Task: estimate the r²SCAN ΔSCF on r²SCAN+rVV10 geometries result for a C atom (bonded to 3 H and C; one of 3 alike) of intact adsorbed GaEt3 on (0001) face of ruthenium with 25% of its hcp hollows filled by oxygen in a 2×2 superstructure (surface coverage 0.99 nm⁻²) (remark: its lab check passed, but had no case like this; at best metastable, as a reacted form is lower).
Answer: C 1s core-electron binding energy (CEBE) from EF on a scale anchored to one measured line 283.96 eV

Q: What does r²SCAN+rVV10 give for the reaction BH3(g) + H* → BH2* + H2(g) (exchange with a surface group; the two bonds swap partners) at a surface Si atom on biaxially strained H-covered Si(001)-(2×1), ε = −1.5% (surface supercell of 2.29 nm²) (remark: not checked against measurements; a higher saddle may lie on the way; no saddle was found)?
A: The Ea from the adsorbed state is 0.82 eV.

Task: estimate the ωB97M-V//r²SCAN+rVV10 result for the reaction N-SiH2Cl* + NH3 → N-SiH2(NH2)* + HCl (co-reactant's ligand exchange; following N-H* + SiH2Cl2 → N-SiH2Cl* + HCl; the grafted Si is bonded to one NH of the surface) on β-Si3N4(0001) terminated with 6.0 NH2 and 6.0 NH groups per nm² (surface supercell of 1.50 nm²) (remark: not checked against measurements).
Answer: reactant adsorption energy (negative if bound) -0.30 eV, energy of reaction between isolated reactants and isolated products 0.58 eV, reaction energy from separated reactants to adsorbed products, before desorption 0.07 eV and desorption energy of the gas-phase product 0.51 eV

Q: What does r2SCAN give for an O atom (bonded to 1 In and 2 Ga; 2.84 Å from the defect) at an O vacancy holding one H (charge -1; as H on metal; the missing O was bonded to 2 Ga and 1 Zn; nearest metals Ga at 1.7 Å, Ga at 1.8 Å, Zn at 3.1 Å, Zn at 3.3 Å and In at 3.4 Å) in amorphous InGaZnO4 of low density (5.24 g/cm³) (remark: not checked against measurements; a learned potential made the glass; metals trap two of the electrons, and in HSE06 such forms are almost never as stable as charge +1; without the cell's charged background, about 0.2 eV higher per unit of positive charge; with the core hole its sign may differ)?
A: The initial-state O 1s core-level binding energy shift relative to the O average in the defect-free film is 0.03 eV and the initial-state O 1s core-level binding energy shift relative to the same atom in the defect-free structure is 0.09 eV.

Q: What does rev-vdW-DF2 give for the band of the Si-O stretch of O bonded to Hf and Si (one mode per cell) at the reacting site before the step O-H* + O-Hf(NEtMe)3* → (O)2Hf(NEtMe)2* + HNEtMe (earlier: Hf(NEtMe)4 binds at O-H and loses NEtMe as HNEtMe) on a-SiO2 surface at a coverage of 4.1 OH/nm² (simulation cell of 1.5 nm²) (remark: not checked against measurements; one small patch, and a learned potential made the glass)?
A: The infrared band strength per cell for out-of-plane polarisation is 160 km/mol.

Q: What does HSE06 on r²SCAN+rVV10 geometries give for a substrate-free HfO2 film 6 cation layers thick, cut parallel to the (100) plane of the monoclinic P21/c crystal (pristine surfaces, ε_biaxial = -3%) (remark: this method missed its lab check; the k-mesh can miss a band edge)?
A: The ionisation energy I from bulk Ev (mean of top and bottom faces) is 8.59 eV.

Task: estimate the rev-vdW-DF2 on r²SCAN+rVV10 geometries result for the reaction Si-N + H2O → Si-OH + H-N of one molecule with one Si-N bond in amorphous Si2N2O (at one 1.75 Å bond picked as typical, with the attacked Si bonded to 4 N, and the leaving N to 3 Si at angles of 90° and 151° to the bond) (remark: the same calculation in r2SCAN+rVV10 missed its lab check on reaction energies; a learned potential made the glass).
Answer: net reaction energy E_rxn (reference: molecule in vacuum and empty glass matrix, negative values favorable) 1.06 eV

Q: What does r²SCAN with HSE06 band edges give for Mo_{Y} in rhombohedral FOY in R-3m (remark: less sure for a partly filled d or f shell; a charge may not be stable; the carriers may be the host's own; the host's gap may be too narrow)?
A: The (3-/2-) CTL above the VBM is 6.61 eV and the (3-/2-) CTL below the CBM is 0.03 eV.

Q: What does PBEsol (partly with r²SCAN force constants) + T-matrix and Boltzmann transport give for B on Zn's site in sphalerite ZnSe (charge +1, no free-carrier scattering, 1e20 defects/cm³) (remark: the same calculation in r2SCAN missed its lab check on dopants that give free carriers)?
A: The mean rate of pure mass-difference scattering of phonons by defects at 0.5 THz is 0.013 ns⁻¹, the mean rate of pure mass-difference scattering of phonons by defects at 1 THz is 0.26 ns⁻¹, the mean rate of pure mass-difference scattering of phonons by defects at 1.5 THz is 2.1 ns⁻¹, the mean rate of pure mass-difference scattering of phonons by defects at 2 THz is 13 ns⁻¹ and the mean rate of pure mass-difference scattering of phonons by defects at 3 THz is 46 ns⁻¹.

Q: What does r²SCAN with spin–orbit coupling + Boltzmann transport with a constant mean free path give for CaSnZn in P6_3/mmc (geometry optimized at the r²SCAN level) (remark: the same calculation in r2SCAN missed its lab check; the mean Hall coefficient's sign depends on the scattering that is assumed; so anisotropic that a polycrystal's value can lie far from the mean)?
A: The ordinary RH at 295 K (H ∥ a, low-field limit, negative if electron-like) is -74.0 ×10⁻¹⁰ m³/C, the low-field ordinary RH (295 K, H ∥ c) is -18.5 ×10⁻¹⁰ m³/C and the orientationally averaged weak-field ordinary Hall coefficient at 295 K is -55.5 ×10⁻¹⁰ m³/C.

Q: What does PBE0-D3(BJ)//ωB97X-D3(BJ) give for gas-phase abstraction from MoO2Br2 by SiH3 to form MoO2Br and SiH3Br (remark: the same calculation in ωB97M-V missed its lab check on transition metals' reaction enthalpies)?
A: The enthalpy of reaction at 298 K is -28.3 kJ mol⁻¹.

Q: What does ωB97M-V/SMD//B3LYP-D4 give for Si–Cl bond cleavage in SiCl(OH)2-Cl by H2O in aqueous solution (associative route in pure H₂O, 3 explicit waters in addition to the reactants) (remark: this method missed its lab check; a structure keeps a stray imaginary mode)?
A: The relative electronic energy of transition state 2 (Si-Cl scission and H transfer, separated reactants as zero) is -25.6 kJ mol⁻¹.

Task: estimate the ωB97M-V//ωB97X-D3(BJ) result for gaseous GaCl(OEt) (name: chloro(ethoxo)gallium).
Answer: Ga 4s weight in the hole orbital created by vertical ionization 38 %, O 2p weight in the hole orbital created by vertical ionization 18 %, Cl 3p weight in the hole orbital created by vertical ionization 17 %, Ga 4p weight in the hole orbital created by vertical ionization 16 %, proportion of the orbital vacated on vertical ionisation lying outside the occupied shells of the free atoms 7 % and √⟨r²⟩ of the orbital emptied upon vertical ionization 1.9 Å

Task: estimate the optB88-vdW//rev-vdW-DF2 result for the elementary step CH3CHO* + * → CH3CO* + H* on Ir(111) (remark: the same calculation in rev-vdW-DF2 missed its lab check; the saddle is mainly another motion than the bond's breaking).
Answer: activation energy from the adsorbed reactant 0.15 eV and transition-state energy relative to the gas-phase reactant -0.75 eV

Task: estimate the r²SCAN+rVV10 result for ZrO2:Ca (3.12 cat%) in the monoclinic P21/c phase with compensating V_O on 1.56% of sites (epitaxial constraint: polar phase (001), biaxial strain -1%, orientation of lowest energy for this phase, 1 SQS, Zr31CaO63).
Answer: mean Bader net atomic charge on calcium 1.57 e, mean Bader net atomic charge on zirconium 2.67 e and mean Bader net atomic charge on oxygen -1.34 e

Task: estimate the optB88-vdW on rev-vdW-DF2 geometries result for an ordered monolayer of the thiol C12H23F3S (R-SH → RS* + ½ H2, R = 12,12,12-trifluorododecyl) on adsorbate-free Mo(110) surface (molecular coverage 3.58 nm⁻², 1 per periodic cell) (remark: not checked against measurements).
Answer: reaction energy per molecule relative to the uncoated surface and gas-phase molecules (negative = favorable) -3.82 eV

Q: What does rev-vdW-DF2 give for the band of the symmetric N-H stretch of weakly hydrogen-bonded NH2 bonded to Al (6 modes per cell) at the reacting site before the step N-H* + MoO2Cl2 → N-MoO2Cl* + HCl on AlN(10-10), with one NH2 on each top Al and one H on each top N (0.9 nm² cell)?
A: The average bond length for the stretching mode is 1.025 Å.

Q: What does rev-vdW-DF2 give for the band of the rock of CH3 bonded to Si (the higher in wavenumber of 2 such; 3 modes per cell) at the reacting site after the step O-H* + SiMe3(NMe2) → O-SiMe3* + HNMe2 on a-Al2O3 surface at a coverage of 7.2 OH/nm² (simulation cell of 1.1 nm²) (remark: such values missed their lab check in r2SCAN+rVV10; one small patch, and a learned potential made the glass; the product may have lower forms)?
A: The harmonic vibrational frequency (intensity-weighted average) is 833 cm-1.

Task: estimate the r2SCAN result for the H_{i}-O_{C} complex in 4H-CSi (4H polytype, charge +1, C1 symmetry, local vibrational mode: the highest of 4, mainly a stretch of Si-H) (remark: the structure may be metastable in r2SCAN; rough, as the stretch pulls hard on its neighbours).
Answer: harmonic frequency shift on replacing the defect's hydrogen with deuterium -625.8 cm-1 and harmonic frequency ratio r = ω(H)/ω(D) for deuterium substitution of the defect's hydrogen 1.395

Q: What does r2SCAN give for an In atom (with a share of the trapped electrons; neighbours O at 2.08, 2.11 and 2.13 Å; nearest metal Zn at 2.63 Å; 3.43 Å from the defect) at interstitial H (charge -1; as a hydroxyl; nearest metals Zn at 2.3 Å, Zn at 2.3 Å, Zn at 2.5 Å, In at 2.7 Å and In at 3.1 Å) in a-In–Ga–Zn–O with cation ratio In:Ga:Zn = 4:2:3 (remark: such values missed their lab check, which had only other elements; a learned potential made the glass; it may ionize in a larger cell; metals trap two of the electrons, and in HSE06 such forms are almost never as stable as charge +1)?
A: The ¹¹⁵In quadrupole coupling C_Q (eQV_zz/h) is 168 MHz and the electric field gradient asymmetry parameter is 0.73.

Q: What does LDA give for polar o-Hf0.5Zr0.5O2 with 6.25% of the cations replaced by La and 1.56% of the O sites left vacant as compensation (epitaxial constraint: polar phase (001), biaxial strain -3%, orientation of lowest energy for this phase, 1 SQS, Hf15Zr15La2O63) (remark: not checked against measurements)?
A: The smallest pseudocubic lattice constant is 4.872 Å, the bpc (apc ≤ bpc ≤ cpc) is 5.068 Å and the length of the longest pseudocubic cell edge is 5.287 Å.

Q: What does transition-state theory on r²SCAN+rVV10 give for the reaction O-H* + HfCp(NMe2)3 → O-Hf(NMe2)3* + CpH (HfCp(NMe2)3 = (cyclopentadienyl)tris(dimethylamido)hafnium) on hydroxylated monoclinic ZrO2(-111), with 4.5 bridging OH per nm² (1.33 nm² cell, gas at 10 Pa) (remark: this method missed its lab check on sticking probabilities; a lower, reacted state exists; includes a rearrangement of the surface; other bonds change too; with estimated vibrations)?
A: The log10 of the first-order pre-exponential factor for reaction of the adsorbed species in s⁻¹ at 250 °C is 13.1 and the base-10 logarithm of the unimolecular rate constant from the adsorbed state in s⁻¹ at 250 °C is 7.7.

Task: estimate the ωB97X-D3(BJ) result for gaseous GeOBr2⁻ (doublet, anion of: dibromooxogermanium).
Answer: distance between the germanium and oxygen atoms 1.668 Å, Ge(center)–Br(ligand) distance 2.437 Å, Br–Ge–Br valence angle 101 deg and ∠Br–Ge–O 114 deg

Task: estimate the LAK on r²SCAN geometries result for an O atom (bonded to 2 Ga and 1 Zn; 3.75 Å from the defect) at an O vacancy holding one H (charge +1; as H on metal; the missing O was bonded to 3 Ga; nearest metals Ga at 1.7 Å, Ga at 1.8 Å, Ga at 2.2 Å, Ga at 3.5 Å and Ga at 3.5 Å) in amorphous Ga-Zn oxide (Ga:Zn = 5:1) (remark: such values missed their lab check; a learned potential made the glass).
Answer: ¹⁷O C_Q 4.87 MHz

Task: estimate the HSE06 result for Cu_{Ga} in alpha-GaN (charge 0, spin 1, about Cs symmetry, nucleus: Cu with 4 N at 1.96 to 1.99 Å, part of the defect and with the most spin) (remark: transition-metal guests' couplings missed their lab check; much of the isotropic part may be the PAW potential's error; the orbital term is left out, and may be large).
Answer: smallest-magnitude principal value of the ⁶³Cu hyperfine tensor -156 MHz, intermediate-magnitude principal value of the ⁶³Cu hyperfine tensor -273 MHz, largest-magnitude principal value of the ⁶³Cu hyperfine tensor -304 MHz and ⁶³Cu Fermi contact term due to core polarisation -118 MHz

Task: estimate the ωB97M-V/SMD//B3LYP-D4 result for the second transition state in the aqueous cleavage of the Si-C bond of SiF3-CH3 (a cluster model of a low-k organosilicate) by HF with H3O⁺ (3 further explicit waters, etchant at 1 mol/L, its parts already together, associative path; at this point: Si-O forms, Si-C breaks and H transfer).
Answer: Wiberg bond order (WBO) of the silicon–carbon bond to the leaving group 0.46, IAO-derived charge of the silicon center 2.04 e and charge of the departing C atom in the intrinsic atomic orbital basis -0.87 e

Task: estimate the PBEsol result for Ti-substituted ZrO2 with the tetragonal P42/nmc structure and an Ti cation fraction of 6.25% (epitaxial constraint: polar phase (001), biaxial strain -3%, orientation of lowest energy for this phase, 1 SQS, Zr30Ti2O64) (remark: the same calculation in r2SCAN+rVV10 missed its lab check).
Answer: energy above the polar Pca2_1 film -12.0 meV per formula unit

Q: What does ωB97M-V//PBE0-D3(BJ) give for the gas-phase reaction ScCp2(NiPr2) → ScCp2 + NiPr2 (remark: not checked against measurements)?
A: The DH_298 (bond dissociation enthalpy) is 296.9 kJ mol⁻¹, the ΔG (298 K, 1 bar) is 229 kJ mol⁻¹, the ΔG (500 K, 1 bar) is 183 kJ mol⁻¹ and the ΔG (700 K, 1 bar) is 138 kJ mol⁻¹.

Task: estimate the ωB97M-V//ωB97X-D3(BJ) result for gaseous Rh(NO) (name: nitrosylrhodium) (remark: not checked against measurements; unsure, as CCSD(T) disagrees).
Answer: IP_ad 7.81 eV

Task: estimate the r2SCAN result for asymmetric CSL grain boundary in bcc W (Σ = 27, 35.4°, (1 -4 1)/(-11 -4 5)) with an C interstitial (MLFF-screened site, rank 2 out of 77 counting from the most stable, areal solute concentration 0.78 atoms/nm²) (remark: not checked against measurements).
Answer: segregation energy relative to the most stable bulk W site (negative = bound) -2.45 eV

Q: What does r²SCAN+rVV10//rev-vdW-DF2 give for I(ads) on Rh(111) (remark: the same calculation in rev-vdW-DF2 missed its lab check on binding energies; the slab's lower magnetic state isn't used)?
A: The adsorption free energy in the harmonic approximation at 200 °C and 10 Pa is -2.60 eV, the adsorption free energy in the harmonic approximation at 300 °C and 10 Pa is -2.39 eV and the adsorption free energy in the harmonic approximation at 400 °C and 10 Pa is -2.19 eV.

Task: estimate the PBE0-D3(BJ)//ωB97X-D3(BJ) result for the gas-phase dissociative ionization e⁻ + NbF3 → NbF2⁺ + F + 2 e⁻ (remark: not checked against measurements; a ground state's spin is unsure).
Answer: Eth (thermochemical, 0 K) 13.69 eV